Simulation summary

Q: What does r2SCAN meta-GGA give for Sc4Hf3ZrFe16 in Cmm2, #35?
A: The density is 8.08 g/cm³, the energy above competing phases is 1 meV/atom, the cohesive energy is 5.03 eV/atom and the states at Fermi level is 0.35 per eV per atom.

Task: estimate the r2SCAN meta-GGA result for sinhalite (MgAlBO4).
Answer: net magnetic moment 0.00 μB/atom